Simulation summary

crystal; space group; functional; mixing energy relative to CoNi4 and FeNi4 in the I4/m structure [meV/atom]; Poisson's ratio νH in the Hill approximation; polycrystalline P-wave velocity [km s⁻¹]; vt (polycrystal) [km s⁻¹]; θD from elastic constants [K]
FeCoNi8; P4/m; GGA-PBEsol; -1.796; 0.293; 6.358; 3.438; 522.3